Calculated properties

crystal  space group  case  method  remark  calculated widest DOS gap near the Fermi level E_F [eV]  calculated E_gap (HOMO-LUMO) [eV]
LaFeAl2O6  R3  neutral Fe-on-Al antisite (site 2 of 2), 40-atom cell  r2SCAN+rVV10  not the ground state  1.377  1.377